Task: estimate the DD-PBE0 on HSE06 geometries result for a nearest-neighbor Ca_{Al}–Si_{Al} pair in alpha-aluminum oxide (space group R-3c, rhombohedral) (charge +2, spin 1, about C1 symmetry, nucleus: O with 3 Al at 1.86 to 1.93 Å and 1 Ca at 2.14 Å, 2.15 Å from the atom with the most spin).
Answer: isotropic ¹⁷O hyperfine constant A_iso -35.0 MHz, ¹⁷O anisotropic hfi parameter (A∥ − a)/2 -31.9 MHz, ¹⁷O nuclear quadrupole coupling e²Qq/h -5.78 MHz and ∫(ρ↑ − ρ↓) dV over the atom's Voronoi cell 0.376 electrons

Q: What does r2SCAN on HSE06 geometries give for a nearest-neighbor La_{Hf}–Y_{Hf} pair in HZO (HfZrO4) (space group Pc, monoclinic) (polar orthorhombic phase, Hf and Zr in alternate (001) planes, charge -1, spin 1/2, about C1 symmetry, nucleus: O with 1 Zr at 2.07 Å, 1 O at 2.13 Å, 1 Y at 2.22 Å and 1 La at 2.29 Å, with the most spin) (remark: this charge is never the stable one; in a test radical the isotropic part was over 25% off the all-electron value)?
A: The isotropic ¹⁷O hyperfine constant A_iso is -81.5 MHz and the ¹⁷O anisotropic hfi parameter (A∥ − a)/2 is -82.6 MHz.

Q: What does DD-PBE0 on HSE06 geometries give for N on O's site next to Si on Zr's site in monoclinic ZrO2 (space group P21/c) (charge 0, spin 1/2, on the O site with 4 Zr at a mean 2.21 Å, about C1 symmetry, nucleus: O with 3 Zr at 2.04 to 2.12 Å, 2.64 Å from the atom with the most spin) (remark: this charge is never the stable one)?
A: The isotropic ¹⁷O hyperfine constant A_iso is -3.11 MHz, the ¹⁷O anisotropic hfi parameter (A∥ − a)/2 is -1.93 MHz, the ¹⁷O nuclear quadrupole coupling e²Qq/h is -1.17 MHz and the ∫(ρ↑ − ρ↓) dV over the atom's Voronoi cell is 0.010 electrons.

Task: estimate the PBEsol on HSE06 geometries result for a nearest-neighbor Ti_{Hf}–H_{i} pair in hafnia (HfO2) (space group Pca2_1, orthorhombic) (charge -3, spin 1, about C1 symmetry, nucleus: O with 3 Hf at 2.11 to 2.18 Å and 1 Ti at 2.18 Å, 2.18 Å from the atom with the most spin) (remark: the electron may be partly the host's own).
Answer: isotropic ¹⁷O hyperfine constant A_iso 2.56 MHz, ¹⁷O anisotropic hfi parameter (A∥ − a)/2 0.71 MHz, ¹⁷O nuclear quadrupole coupling e²Qq/h -1.19 MHz and ∫(ρ↑ − ρ↓) dV over the atom's Voronoi cell 0.032 electrons

Q: What does DD-PBE0 on HSE06 geometries give for a nearest-neighbor La_{Hf}–H_{i} pair in hafnon (hafnium orthosilicate) (charge -1, spin 1/2, about C1 symmetry, nucleus: O with 1 Si at 1.63 Å, 1 Hf at 2.11 Å and 1 La at 2.50 Å, 1.91 Å from the atom with the most spin) (remark: this charge is never the stable one)?
A: The isotropic ¹⁷O hyperfine constant A_iso is -58.7 MHz, the ¹⁷O anisotropic hfi parameter (A∥ − a)/2 is -27.0 MHz, the ¹⁷O nuclear quadrupole coupling e²Qq/h is -3.56 MHz and the ∫(ρ↑ − ρ↓) dV over the atom's Voronoi cell is 0.151 electrons.

Task: estimate the HSE06 result for Al on Ge's site next to Ga on Ge's site in rutile GeO2 (space group P42/mnm) (charge 0, spin 1, about Cs symmetry, nucleus: O with 2 Ge at 1.85 to 1.89 Å and 1 Al at 1.89 Å, 2.68 Å from the atom with the most spin, mean of 2 alike).
Answer: isotropic ¹⁷O hyperfine constant A_iso -1.84 MHz, ¹⁷O anisotropic hfi parameter (A∥ − a)/2 -2.55 MHz, ¹⁷O nuclear quadrupole coupling e²Qq/h 6.05 MHz, asymmetry parameter of the electric-field-gradient (EFG) tensor 0.79, ∫(ρ↑ − ρ↓) dV over the atom's Voronoi cell 0.034 electrons and s-projected spin magnetization within the atom's PAW sphere 0.001 electrons

Task: estimate the DD-PBE0 on HSE06 geometries result for a nearest-neighbor In_{Sn}–In_{Sn} pair in rutile stannic oxide (space group P4_2/mnm, tetragonal) (charge +1, spin 3/2, about C1 symmetry, nucleus: O with 1 Sn at 2.13 Å and 2 In at 2.22 to 2.29 Å, with the most spin) (remark: a lower, rearranged state exists; a state with opposed spins is lower; the ground state is unsure).
Answer: isotropic ¹⁷O hyperfine constant A_iso -16.6 MHz, ¹⁷O anisotropic hfi parameter (A∥ − a)/2 -44.2 MHz, ¹⁷O nuclear quadrupole coupling e²Qq/h -14.1 MHz and ∫(ρ↑ − ρ↓) dV over the atom's Voronoi cell 0.923 electrons

Q: What does DD-PBE0 on HSE06 geometries give for a nearest-neighbor O_{i}–O_{i} pair in A-lanthana (charge -1, spin 1/2, about C1 symmetry, nucleus: O with 6 O at 2.41 to 2.65 Å and 6 La at 2.53 to 2.72 Å, part of the defect and with the most spin) (remark: this charge is never the stable one)?
A: The isotropic ¹⁷O hyperfine constant A_iso is -38.4 MHz, the ¹⁷O anisotropic hfi parameter (A∥ − a)/2 is -114 MHz, the ¹⁷O nuclear quadrupole coupling e²Qq/h is -13.6 MHz and the ∫(ρ↑ − ρ↓) dV over the atom's Voronoi cell is 0.749 electrons.